First-principles data

formula	symmetry	theory	remark	enthalpy of mixing ΔH$_{mix}$ from the P-43m end members AlGa$_{3}$As$_{4}$ and AlIn$_{3}$As$_{4}$ [meV per atom]
tetragonal AlInGa2As4	P-42m	PBEsol+D3(BJ)	doubtful: it includes the strain energy of another functional's geometry	11.95